Mg2Cd3S3Se2 (Imm2, #44), +1% [001] uniaxial strain, lateral dimensions fixed by GGA-PBEsol → reciprocal of the direction-averaged inverse hole effective mass 0.427 m₀, strain energy per atom 0.351 meV atom⁻¹, uniaxial tensile stress (negative in compression) 0.640 GPa
KNaTl2Cl8 (I-4, #82), -2% uniaxial strain parallel to [100] by GGA-PBEsol → cell volume per atom 28 Å3/atom
MnFeRhGe (F-43m, #216), -0.8% biaxial strain parallel to (111) by GGA-PBEsol → cell volume per atom 12 Å3/atom
BaAg2Si (R3m, #160) by r2SCAN+rVV10 → cell volume per atom 25 Å3/atom
V6WPd (Pmmm, #47) by HSE06 → calculated band-gap energy 0.0 eV
magnesium dichloride, 2D sheet, -0.5% in-plane biaxial strain by LDA → softest optical mode frequency at q = 0 (negative if unstable) 161.2 cm⁻¹
MgWN2 (P63/mmc, #194) by r2SCAN+SOC → reciprocal of the direction-averaged inverse hole effective mass 0.376 m₀
Sc4P3S (Cmmm, #65), +1.6% equibiaxial strain in (100), other strain components zero by r²SCAN → electronic DOS in a window of about ±0.2 eV centered on the Fermi energy 0.223 states/eV per atom, strain energy per atom 7.333 meV atom⁻¹, mean in-plane stress σ∥ (positive = tensile) 3.793 GPa
Co5CuTi6 (Cmmm, #65), in the Co5CuAl6 lattice by HSE06 → calculated band-gap energy 0.0 eV
Ge2SeS3 (Pmc21, #26) by PET-OMat-S (machine-learned potential) → E_f 0.0 eV per atom
R-12 (Fdd2, #43), pressure: 3 GPa by r2SCAN+D3(BJ) → cell volume per atom 16 Å3/atom
CoNi4Fe3 (I4/mmm, #139) by PBEsol+DMFT → largest lasting magnetic moment of any d shell in the paramagnetic regime 2.277 Bohr magnetons, max. instantaneous d moment 2.595 Bohr magnetons
Tl4MnSnF12 (R-3m, #166), -0.5% biaxial strain parallel to (0001) by GGA-PBEsol → cell volume per atom 17 Å3/atom
α-B2O3 (P3121), started as P3121 by BLYP (remark: doubtful: it includes the strain energy of another functional's geometry) → E_f -2.5 eV per atom; vs lab value: formation enthalpy -1272 kJ/mol (hexagonal)
FeNi8Ag2 (C2/m, #12) by GGA-PBEsol → mean distance between the silver site and the 12 closest atoms 2.614 angstrom
Al8P7As (Fmm2, #42) by GFN1-xTB (tight binding) (remark: without LO-TO splitting) → highest-frequency Γ mode without LO–TO splitting 396 cm⁻¹
AgAsF4 (P4/mmm, #123) by r²SCAN → calculated smallest direct gap 1.922 eV
Tl2TeCl4I2 (I4/m, #87) by WC → calculated band-gap energy 1.8 eV
Mg2CuGaSe4 (I-4, #82) by HSE06 → calculated band-gap energy 2.2 eV
CrAgTe4 (P2/m, #10) by GGA-PBEsol → mean distance between the silver site and the 4 closest atoms 2.724 angstrom
TaNiGa (F-43m, #216) by vdW-DF3-opt1 (remark: doubtful: the gap is so narrow that the bands may be inverted) → reciprocal of the direction-averaged inverse hole effective mass 0.174 m₀
CdZn5SSe5 (P3m1, #156), -2.4% uniaxial strain parallel to [11-20] by MACE-MPA-0 (machine-learned potential) → cell volume per atom 24 Å3/atom
Ru2CoAl4 (R-3m, #166) by HSE06 → elastic tensor component C33 296.6 GPa, elastic tensor component C44 64.98 GPa, VRH Poisson's ratio 0.306, longitudinal wave velocity of the polycrystalline aggregate 6.607 km/s, aggregate shear-wave velocity VS 3.496 km/s, ΘD (elastic) 483.1 K
SrPb4Se4S (Immm), -2% biaxial strain in the (100) plane by GGA-PBEsol → strain energy per atom 7.509 meV atom⁻¹, mean in-plane stress σ∥ (positive = tensile) -2.157 GPa
Bi2SbS4 (Imma, #74), -1% uniaxial strain parallel to [100] by HSE06 → electronic DOS in a window of about ±0.4 eV centered on the Fermi energy 0.267 states/eV per atom, strain energy per atom 0.208 meV atom⁻¹, uniaxial tensile stress (negative in compression) -0.274 GPa
NbNi2 (P63/mmc), -3% biaxial strain in the (0001) plane by SCAN+rVV10 → electronic DOS in a window of about ±0.4 eV centered on the Fermi energy 1.245 states/eV per atom
K2SrZn2Se3S (P-1, #2) by HSE06 → cell volume per atom 28 Å3/atom
hexagonal potassium bismuthide (P63/mmc, #194), pressure: 1 GPa by GGA-PBEsol → softest optical mode frequency at q = 0 (negative if unstable) 28.76 cm⁻¹
PtPdCuGa (P4mm) by GGA-PBEsol → ΘD (elastic) 302.4 K
Cu2As2O2SSe (P4mm, #99) by r2SCAN+D4 (remark: doubtful: it includes the strain energy of another functional's geometry) → E_f -0.4 eV per atom
InGa2Al3Sb6 (R3, #146) by GGA-PBEsol (remark: doubtful: the gap is so narrow that the bands may be inverted) → electron effective mass m* 0.04 m₀
PdCuSn4 (P4/mmm, #123), +1.5% uniaxial strain parallel to [001] by HSE06 → calculated band-gap energy 0.0 eV